First-principles data

[PET-MAD-S 1.6 (machine-learned potential)] ZnSiN2 (R3m), (0001) biaxial strain, ε = -1.6%: volume = 10 Å³/atom